DFT results

| Formula | Space group | Method | Remark | Energy of mixing from ScNi6C2Te2 and ScNi6C2S2 in the Pm structure [meV/atom] |
|---|---|---|---|---|
| C2 Ni6 S1 Sc1 Te1 | Pm | PET-OMat-S (machine-learned potential) | doubtful: the cell and its end members may not have kept one structure | 8.263 |